DFT results

Ge-site Sb impurity in the amorphous overlayer of the Ti0.50(Si,Ge)0.50/Si0.5Ge0.5 contact (wide sample #6, site #20, neighbors Ti ×7, Ge ×1, Si ×1) | HSE06 + SOC | segregation energy from the bulk: -0.622 eV | shift of the electron barrier: -0.00483 eV
Ru (11-24) GB structure 2 with vacancies V_Ru (loose site) + V_Ru (tight site) | PET-MAD (a learned potential) | segregation energy per defect: -0.923 eV | boundary energy: 3.12 J/m² | excess volume: 0.671 Å
Si hopping along O-Si⁴⁺-O at a Si(111)/SiO2 interface, model A (around 4: Si-O-Si 124° and 127°) | PET-MAD (a learned potential) | formation energy relative to the atom in crystalline Si: 4.03 eV | energy change in the hop: 0.667 eV
substitutional P on Si site 3 (1 Ti, 2 Ge and 2 Si neighbors) in plane 2 of the amorphous Ti0.62(Si,Ge)0.38/Si0.5Ge0.5 interface (sample 2) | HSE06 + SOC | segregation energy from the bulk: -0.755 eV | shift of the electron barrier: -0.199 eV